Calculated properties

Within DFT-HSE06, substitutional zinc (Zn_Al) near the interface in an amorphous Al2O3-on-In3GaZn2O8 stack, both layers amorphous (z = 0.3 Å into a-In3GaZn2O8 (z = 0 at interface 1), bonding neighbors: 5 O) (remark: one site in one model; this method missed its lab check) is found to have an isotropic hyperfine coupling constant A_iso of the 17O nucleus with the most spin density, charge state 0 of -53.5 MHz. Within DFT-HSE06, Zn on Si's site near the interface of amorphous SiO2 on amorphous InGaZnO4 (1.0 Å into the amorphous SiO2 from interface 1, at a site bonded to 4 O) (remark: one site in one model; this method missed its lab check) is found to have an isotropic hyperfine coupling constant A_iso of the 17O nucleus with the most spin density, charge state -1 of -49.2 MHz. interstitial O near the interface of amorphous HfO2 on amorphous Al2O3 (3.1 Å into the amorphous HfO2 from interface 1, bonded to 2 Hf + 1 O at charge +2, bonded to 3 Hf at charge -2) was studied in DFT-HSE06 (remark: one site in one model; this method missed its lab check), where its isotropic hyperfine coupling constant A_iso of the 17O nucleus with the most spin density, charge state +1 equals -51.1 MHz. Within DFT-HSE06, substitutional zinc (Zn_Hf) near the interface in an amorphous HfO2-on-InGaZnO4 stack, both layers amorphous (z = 5.5 Å into a-HfO2 (z = 0 at interface 2), bonding neighbors: 7 O) (remark: one site in one model; this method missed its lab check) is found to have an isotropic hyperfine coupling constant A_iso of the 17O nucleus with the most spin density, charge state -1 of -65.0 MHz.